Simulation summary

| Crystal | Space group | System | Functional | Calculated electronic band gap [eV] |
|---|---|---|---|---|
| Hf3SnSSe7 | - | sheet | HSE03 | 0.69 |
| Rb3Ge3Br2ClI6 | Cm | +1.5% biaxial strain in the (001) plane | PBEsol | 0.49 |